Calculated properties

* rhombohedral Ag₃ScSb₃Se₈ [R-3m, rhombohedral]: DFT (r2SCAN) electrons per atom (filled shells, Se 4p) 4.6, band centre from the Fermi level (filled shells, Se 4p) -2.98 eV